{"formula": "gaseous Zr(MeCp)I3", "xc": "PBE0-D3(BJ)", "molecular dipole moment [D]": 4.48, "HOMO level [eV]": -7.20, "calculated ΔE_HOMO-LUMO [eV]": 4.70, "zero-point energy (ZPE) [kJ mol⁻¹]": 301.1, "standard absolute molar entropy, 298 K [J/(mol K)]": 503, "harmonic wavenumber of the most intense infrared absorption [cm⁻¹]": 839}
{"formula": "surface reaction CH3O_ads → HCHO_ads + H_ads on single-crystal W(110)", "xc": "optB88-vdW//rev-vdW-DF2", "remark": "not checked against measurements", "reaction energy for separately adsorbed reactants and products [eV]": -0.25}
{"formula": "the reaction cyclo[CH(SiI)CHCHCHCH]* → (Cp)* + SiI* on Sc/Si-terminated ScSi(010) (axes c < a < b)", "xc": "r2SCAN+rVV10//rev-vdW-DF2", "remark": "not checked against measurements; the program warned about an electronic state", "reaction energy for separately adsorbed reactants and products [eV]": -2.18}
{"formula": "vapor-phase ligand metathesis of Rh(CH2CHCH2)3 with AlI3 giving Rh(CH2CHCH2)2I and Al(CH2CHCH2)I2", "xc": "ωB97X-D3(BJ)", "length of the first reactant's rhodium–carbon bond undergoing reaction [Å]": 2.13, "first-reactant Mayer bond order for the Rh–C bond that undergoes reaction": 1.77, "q_Hirshfeld(Rh) in the first reactant [e]": 0.39, "second reactant's reacting Al–I bond length [Å]": 2.43, "MBO of the reacting Al–I bond in reactant 2": 1.29, "q(Al) (Hirshfeld, second reactant) [e]": 0.35}
{"formula": "Mg/Hf co-substituted wurtzite Al0.67Sc0.33N with cation-site fractions of 2.08% Mg and 2.08% Hf", "case": "stress-free, single Al30Sc16HfMgN48 special quasirandom structure, lowest-barrier path found without constraints for polarization reversal in 48 formula units", "xc": "r2SCAN+rVV10", "transition-state cell volume normalized per cation site [Å^3]": 22.08, "c/a at the transition state": 1.251, "calculated bandgap energy (at the transition state) [eV]": 2.0}
{"formula": "β-Si3N4", "sg": "P63/m", "case": "Si on N's site next to interstitial H, in its lowest form at each charge", "xc": "DD-r2SCAN", "remark": "the pair may not be bound; not checked against measurements", "relaxation volume in charge state -2 with the Fermi level at the valence band maximum [Å^3]": 12.4, "relaxation volume for q = -2, E_F at the CBM [Å^3]": 7.9, "biaxial strain coefficient of the formation energy ((001) plane, tensile strain positive) in charge state -2, Fermi energy at the valence-band maximum [meV/%]": -203, "lowest slope of formation energy vs. tensile strain among defect orientations, uniaxial stress along [100], charge -2, Fermi level at the valence band maximum [meV/%]": -234, "max. dE_f/dε over orientations (uniaxial stress ∥ [100], tensile ε > 0, q = -2, E_F = E_VBM) [meV/%]": 162}
{"formula": "α-As2Te3", "sg": "C2/m", "case": "interstitial H, with the pure elements as reservoirs", "xc": "HSE06 hybrid DFT", "remark": "a lower state may be missing; not checked against measurements", "energy of defect formation with the Fermi level at the gap centre [eV]": 0.68, "preferred defect charge q with the electron chemical potential at mid-gap [e]": 1, "formation energy E_f of the defect with charge +1 for a Fermi level at the top of the valence band [eV]": 0.30, "formation energy E_f of the defect with charge -1 for a Fermi level at the top of the valence band [eV]": 1.29}
{"formula": "Mo native oxide, modeled as a-MoO3 with 4.1 OH/nm²", "case": "reaction O-H* + Hf(NMe2)4 → O-Hf(NMe2)3* + HNMe2 (Hf(NMe2)4 = tetrakis(dimethylamido)hafnium) at a full inhibitor layer of (dimethylamino)trimethylsilane (bound by SiMe3(NMe2) + H* → SiC3H9* + C2H7N; 2.7 per nm²), simulation cell cross-section 1.46 nm²", "xc": "rev-vdW-DF2//r2SCAN+rVV10", "remark": "not checked against measurements; a surface atom is drawn up, over an unknown barrier; may be too low, as electrons probably enter the slab's coarsely sampled conduction band; one patch of a glass that a learned potential made", "ΔE, separated reactants → adsorbed products [eV]": -1.40, "energy of the separated products relative to the separated reactants [eV]": -0.64}
{"formula": "isolated Co⁰–Ba⁰ atom pair", "case": "lowest electronic state found, unrestricted calculation", "xc": "scalar-relativistic r2SCAN", "expectation value of S² at a separation of 1.3 Å": 0.75, "expectation value of S² at a separation of 1.4 Å": 0.75, "expectation value of S² at a separation of 1.5 Å": 0.75, "expectation value of S² at a separation of 1.6 Å": 0.75, "expectation value of S² at a separation of 1.8 Å": 0.76, "expectation value of S² at a separation of 2 Å": 0.90}
{"formula": "otherwise H-covered Si(001)-2×1", "case": "band of the scissor of NH2 bonded to Ge (one mode per cell) at the reacting site after the step NH3(g) → NH2* + H* (at the two atoms of one dimer (bare Ge and bare Ge)), 2.4 nm² cell", "xc": "GGA-PBEsol", "remark": "the product may have lower forms", "harmonic vibrational wavenumber ν̃ [cm⁻¹]": 1484}
{"formula": "gas-phase electron-impact dissociative ionization e + MnBr(CO)3 → Mn(CO)3⁺ + Br + 2e", "xc": "PBE0-D3(BJ)//ωB97X-D3(BJ)", "remark": "not checked against measurements", "thermodynamic threshold energy at 0 K [eV]": 10.05}
{"formula": "bare ruthenium(0001)", "case": "reaction HfCp(OMe)3 → C8H13HfO3* + H* (by C-H scission; HfCp(OMe)3 = (cyclopentadienyl)trimethoxohafnium) at a full inhibitor layer of aniline (bound by aniline → C6H6N* + ½ H2; 1.9 per nm²), 1.57 nm² periodic slab, gas held at 10 Pa", "xc": "transition-state theory on rev-vdW-DF2//r2SCAN+rVV10", "remark": "not checked against measurements; assumes that the H is carried off; with estimated vibrations", "log10 of the net rate per site in s⁻¹ at 150 °C, ignoring competing reactions": 0.1, "log10 of the net rate per site in s⁻¹ at 250 °C, ignoring competing reactions": -1.1, "log10 of the net rate per site in s⁻¹ at 350 °C, ignoring competing reactions": -1.9}